Formula & Space group & System & Functional & Remark & Result \\
\hline
nitrogen substituting for oxygen in amorphous indium gallium oxide with In:Ga = 1:5 & - & O site originally coordinated by two Ga at 1.87 and 1.94 Å and one In at 2.16 Å & HISS & a learned potential made the glass; not checked against measurements, and a related check on crystals missed; a single hole may be bound too weakly; one site in one model & (-/0) level's depth below the conduction band minimum 1.98 eV; acceptor ionization energy (-/0) 2.15 eV \\
t-phase HfO$_{2}$ (P42/nmc) with 6.25% Nd (cation-site basis) and 1.56% compensating O vacancies (O-site basis) & - & coherent with the (111) plane of the polar phase at +2% biaxial strain, in its own most stable orientation, one SQS supercell (Hf$_{30}$Nd$_{2}$O$_{63}$) & r2SCAN+rVV10 & the tetragonal cell is distorted, and is tetragonal only on average & volume per cation 34.09 Å3; average in-plane normal stress, (σ$_{1}$ + σ$_{2}$)/2, tension positive 2.6 GPa \\
gaseous TiCp2Cl2 & - & - & PBE0-D3(BJ) & - & magnitude of the dipole moment 4.92 D; energy of the highest occupied molecular orbital -6.71 eV; calculated HOMO–LUMO gap 4.30 eV; zero-point vibrational energy 457.0 kJ/mol; S°(298 K) 453 J/(mol K); wavenumber of the strongest IR-active mode in the harmonic approximation 844 cm-1 \\
IGZO (InGaZnO$_{4}$) & P2/m & $\mathrm{W_{In}}$–$\mathrm{V_{Ga}}$, Ga and Zn ordered in rows, charge +2, spin 1, on the In site with 6 O at a mean 2.19 Å, about C1 symmetry, nucleus: Zn with 4 O at 1.92 to 2.00 Å, 4.09 Å from the atom with the most spin & DFT-HSE06 & the sign means little, as η is near 1 & C$_{Q}$(⁶⁷Zn) -12.3 MHz; electric field gradient asymmetry parameter 0.93 \\
gas-phase reaction Cd(OiPr)2 → Cd(OiPr) + OiPr & - & - & r2SCAN-D4//PBE0-D3(BJ) & not checked against measurements & bond dissociation energy at 298 K (as an enthalpy) 270.1 kJ/mol \\
monoclinic hafnium oxide & - & point defect $\mathrm{Ag_{i}}$, overall spin moment 1 μB when the defect charge is +2, 0 μB when it is +1 & DFT-r2SCAN & - & offset ΔQ of the potential energy curve minima for charge states +2 and +1 8.37 amu^½ Å; max. atomic displacement, +2/+1 0.72 Å \\
gas-phase reaction B(CH2SiMe3)Cl2 → BCl2 + CH2SiMe3 & - & - & r2SCAN-D4//PBE0-D3(BJ) & not checked against measurements & bond dissociation energy at 298 K (as an enthalpy) 420.0 kJ/mol \\
Al2O3 on Al0.25Ga0.75N(0001) & - & O atom (bonded to 2 Al at 1.71 to 1.72 Å with an angle of 141°; 5.7 Å from the defect's centre; 1.5 Å into the amorphous Al2O3 from the interface at the N face (000-1) of Al0.25Ga0.75N) at an O vacancy (charge 0; 2.9 Å into the amorphous Al2O3 from the interface at the N face (000-1) of Al0.25Ga0.75N) in a stack & DFT-HSE06 & one small model of the interface; the glass has partly ordered & IAO atomic charge of oxygen in the electronic ground state -0.95 e \\